DFT results

1. wurtzite AlN [#186], platinum interstitial (Pt_i), neutral charge state: DFT-r2SCAN 2nd shortest Pt-Al interatomic distance around Pt 2.30 angstrom, Pt–Al stretching force constant for the 2nd nearest Al atom 11.8 eV/Å²